Cu3 Ga4 Ge1 Sr2 (P-4m2)
functional: SCAN+rVV10
energy of formation: -0.39 eV per atom

dizirconium silicide (I4/mcm)
functional: LDA
density of states within about 0.4 eV of the Fermi level: 0.599 states/eV per atom

Bi2 Br2 Mg1 Mn1 S4(010) (C2/m), 7.8 Å thick layer
functional: r²SCAN
remark: not the ground state
electron affinity: 3.91 eV

Nb6 Pt1 W1 (I4/mmm)
functional: r2SCAN+SOC
remark: doubtful: it includes the strain energy of another functional's geometry
energy of formation: -0.17 eV per atom

Ga3 In1 S1 Se3, 2D form
functional: optB88-vdW
calculated widest gap near the Fermi level: 1.681 eV
calculated gap between filled and empty levels: 1.681 eV

Ba1 Bi1 P2 Pd4 (P4/mmm), neutral Pd vacancy, 32-atom supercell, elemental reference states
functional: r²SCAN
defect formation energy: 0.96 eV

NbGeAs (P4/nmm), (100) surface, 7.1 Å film
functional: LDA
work function: 4.72 eV

As1 S3 Se2 Zr4 (C2/m)
functional: SevenNet-0 (machine-learned potential)
bulk modulus: 60 GPa

Al4 As3 Ga3 P4 (R3m), Sb substitutional on P (site 2 of 4), sublattice concentration 1/12
functional: HSE06
calculated widest gap near the Fermi level: 1.968 eV
calculated gap between filled and empty levels: 1.968 eV

LaPb (I41/amd), (001) surface, 22.1 Å film
functional: r2SCAN+SOC
work function: 2.85 eV

Ag1 Au4 Ba2 Si3 (C222), As substitutional on Si (5-fold site), sublattice concentration 1/9
functional: r2SCAN+SOC
density of states within about 0.4 eV of the Fermi level: 0.351 states/eV per atom

Ag1 Rh2 Zn3 (Cmmm)
functional: vdW-DF3-opt1
remark: doubtful: it includes the strain energy of another functional's geometry
energy of formation: -0.33 eV per atom

La1 Mg1 Sn1(100) (P4/nmm), 9.2 Å thick layer
functional: HISS
work function: 3.47 eV

Pd5 Si1 Zn2(100) (Pbam), 5.4 Å thick layer
functional: PET-OMAD-S (machine-learned potential)
surface energy: 1.58 J/m²

O4 Ti1 W1(110) (I41md), 11.9 Å thick layer
functional: PBEsol
work function: 4.83 eV

MgScAu2Si2 (P-6m2), (11-20) surface, 8.4 Å film
functional: r²SCAN
density of states within about 0.2 eV of the Fermi level: 0.381 states/eV per atom